Computed values

With r2SCAN+rVV10, we obtain for Al5As3S3 (space group P3m1) a bulk modulus B0 of 47 GPa. Calculations on TiGeSi (space group Cmcm) with PBEsol yield a bulk modulus B0 of 130 GPa. Calculations on TaN2H (space group R3m) with r2SCAN+rVV10 yield a bulk modulus B0 of 98 GPa. Calculations on Mg2ZrIn4 (space group I4/mmm) with r2SCAN+rVV10 yield a bulk modulus B0 of 64 GPa. Calculations on Be2HfMg3B26 (space group P1) with r2SCAN+rVV10 yield a bulk modulus B0 of 178 GPa. Calculations on Tb2MgS4 (space group Fd-3m) with r²SCAN yield a bulk modulus B0 of 67 GPa. Calculations on BeCd2MgTe4 (space group I-4) with r2SCAN+rVV10 yield a bulk modulus B0 of 45 GPa. Calculations on In2TlF7 (space group Cmmm) with r2SCAN+rVV10 yield a bulk modulus B0 of 85 GPa. Calculations on ZrHfC (space group R3m) with r²SCAN yield a bulk modulus B0 of 131 GPa. Calculations on HfSr6O8 (space group Fm-3m) with r²SCAN yield a bulk modulus B0 of 94 GPa. With r²SCAN, we obtain for V16Cr4AsTe15 (space group Pm) a bulk modulus B0 of 48 GPa. With r²SCAN, we obtain for magnesium aluminate (space group I4_1/amd) a bulk modulus B0 of 192 GPa. As measured, MgAl2O4 (spinel, Fd-3m) has a bulk modulus of 197 GPa (adiabatic).